Calculated properties

## cleavage of CH3C(CH2)CH2* into CH3C(CH)CH2* and H* on the Al/Cu-terminated (101) surface of θ-phase CuAl2
rev-vdW-DF2 results
remark: this method missed its lab check; the surface itself rearranges
E_a from the adsorbed reactant: 1.19 eV

## the reaction MoCl4* → MoCl3* + Cl* on Mo(321) precovered with 10.8 O per nm², 1.11 nm² cell
rev-vdW-DF2 results
remark: this method missed its lab check on clean surfaces' barriers; the layer rearranges into a higher form than its reference, and a lower one may exist; it may split as it lands
E_a from the adsorbed reactant: 0.38 eV

## the reaction HCN* → CH* + N* on Al-terminated NiAl(100)
optB88-vdW//rev-vdW-DF2 results
remark: the same calculation in rev-vdW-DF2 missed its lab check
E_a from the adsorbed reactant: 1.32 eV
saddle-point energy with respect to the gaseous reactant: -1.20 eV

## decomposition of surface-bound CF3C(O)CO to surface-bound CC(CF3)O and oxygen adatom on Ir(100)
rev-vdW-DF2 results
remark: this method missed its lab check
E_a from the adsorbed reactant: 0.92 eV

## the reaction cyclo[CH(SiH3)CHCHCHCH]* → cyclo[CH(SiH2)CHCHCHCH]* + H* on Ni/Si-terminated NiSi(010) (axes b < a < c)
r²SCAN+rVV10//rev-vdW-DF2 results
remark: the same calculation in rev-vdW-DF2 missed its lab check
E_a from the adsorbed reactant: 0.12 eV
saddle-point energy with respect to the gaseous reactant: -3.07 eV

## surface reaction SiF2_ads → SiF_ads + F_ads on C54-type TiSi2(131) terminated by both Si and Ti atoms (axis convention a < b < c)
rev-vdW-DF2 results
remark: this method missed its lab check
E_a from the adsorbed reactant: 0.05 eV
saddle-point energy with respect to the gaseous reactant: -2.45 eV

## HfSi(210) surface reaction SiCl2F2* → SiCl2F* + F* (Si-terminated slab, cell edges b < c < a)
RPBE//rev-vdW-DF2 results
remark: DFT didn't follow the whole path; the reactant is unbound in this method, so this means little
E_a from the adsorbed reactant: 0.44 eV

## elementary step CH2N(CH2)CH2CH2N* + * → CH2CH2N(CH2)CH2* + N* on Ni2Al3(10-11) with Al termination
RPBE//rev-vdW-DF2 results
E_a from the adsorbed reactant: 1.29 eV

## dissociative step O2* → 2 O* on the Ru(10-15) slab precovered to 1.2 dmpd nm⁻², 1.69 nm² cell, dmpd: 2,4-dimethylpentadienyl
rev-vdW-DF2 results
remark: this method missed its lab check on clean surfaces' barriers; an adsorbed state may be short-lived; it may split as it lands
E_a from the adsorbed reactant: 0.02 eV

## H2O(ads) → OH(ads) + H(ads) on Ti5Si3(0001) with mixed Si/Ti termination
rev-vdW-DF2 results
remark: this method missed its lab check; the program warned about an electronic state
E_a from the adsorbed reactant: 0.24 eV
saddle-point energy with respect to the gaseous reactant: -0.66 eV

## the reaction CH* → C* + H* on Rh(100)
rev-vdW-DF2 results
remark: this method missed its lab check
E_a from the adsorbed reactant: 0.64 eV

## reaction Co(acac)2* → Co(acac)* + acac* on Si-terminated CoSi2(111) precovered with 6.1 Co per nm², 1.49 nm² cell, acac: acetylacetonate
optB88-vdW//rev-vdW-DF2 results
remark: the same calculation in rev-vdW-DF2 missed its lab check on clean surfaces' barriers; the barrier may be too high, as the path starts above the reactants' lowest state
E_a from the adsorbed reactant: 0.89 eV
saddle-point energy with respect to the gaseous reactant: -2.42 eV
ΔE_TS relative to the clean surface (gas-phase reference for both): -1.08 eV

## the reaction SiHF2* → SiHF* + F* on Si-terminated ZrSi2(021) (axes c < a < b)
RPBE//rev-vdW-DF2 results
E_a from the adsorbed reactant: 1.14 eV

## the reaction Ru(C2H5)Cl(CO)3* → RuCl(CO)3* + C2H5* on Al/Ru-terminated RuAl(110)
optB88-vdW//rev-vdW-DF2 results
remark: the same calculation in rev-vdW-DF2 missed its lab check; a ligand is bound by another atom than usual
E_a from the adsorbed reactant: 1.60 eV

## reaction PtCl2(CO)2* → PtCl2(CO)* + CO* on Si-terminated PtSi(011) (axes b < a < c) precovered with 17.7 Pt per nm², 1.58 nm² cell
r²SCAN+rVV10//rev-vdW-DF2 results
remark: the same calculation in rev-vdW-DF2 missed its lab check on clean surfaces' barriers; the surface itself rearranges; an adsorbed state may be short-lived
E_a from the adsorbed reactant: 0.00 eV

## reaction NiCl* → Ni* + Cl* on Ni-terminated δ-Ni2Si(100) (axes b < a < c) precovered with 15.3 Si per nm², 1.05 nm² cell
optB88-vdW//rev-vdW-DF2 results
remark: the same calculation in rev-vdW-DF2 missed its lab check on clean surfaces' barriers; a bond is so stretched that an adsorbate may be little more than its pieces; the barrier may be far too high, as the path may not begin at the reactant's lowest pose
E_a from the adsorbed reactant: 0.47 eV